First-principles data

conversion of aqueous [Cd(H2O)7]²⁺ to [Cd(HO2)(H2O)5]⁺ with uptake of one HO2⁻ and loss of 2 H2O, ligand, in any protonation state: peroxide
functional: DLPNO-CCSD(T)/CBS//B3LYP-D4 plus ωB97M-V/SMD solvation with no outer waters
remark: the same calculation in ωB97M-V/SMD missed its lab check; the method's mean absolute error on like measurements is 9.5 log units; a structure keeps a stray imaginary mode
log10 of the complex formation constant at 25 °C: 11.4

PtSi (space group Pnma), free-standing 0.57 nm diameter [010] nanowire, 6 atoms per repeat, as Pt3Si3
functional: r2SCAN meta-GGA
broken-bond fraction of the ideal bulk-truncated structure (bulk bonds ≤ 2.9 Å): 42 %
undercoordinated atom fraction (as cut, before relaxation): 100 %

H3O⁺-mediated hydrolysis of the Si–C bond of the SiC or SiCO model cluster Si(CH2SiH3)F2-CH2SiH3 in water, with 3 extra water molecules treated explicitly, 1 mol L⁻¹ etchant, direct pathway involving no adduct
functional: LC-ωPBE-D3(BJ)/SMD//B3LYP-D4
remark: this method missed its lab check; probably too high, as the hydronium must stay beside the bond
activation free energy at 25 °C (largest rise from the reactants or any earlier minimum): 200.1 kJ mol⁻¹
log10 k (Eyring, per bond, k in s⁻¹, 25 °C, 1 M etchant): -22.3

amorphous InGaZnO4 of low density (5.24 g/cm³), O atom (bonded to 1 In and 2 Ga; 3.92 Å from the defect) at interstitial H (charge +1; as a hydroxyl; nearest metals Ga at 2.4 Å, Ga at 2.5 Å, Zn at 2.9 Å, Zn at 3.1 Å and Ga at 3.2 Å)
functional: r2SCAN meta-GGA
remark: not checked against measurements; a learned potential made the glass; without the cell's charged background, about 0.2 eV higher per unit of positive charge; with the core hole its sign may differ
initial-state O 1s binding energy relative to the average for oxygen in the defect-free film: 0.12 eV
initial-state ΔBE(O 1s) vs. the same atom without the defect: 0.17 eV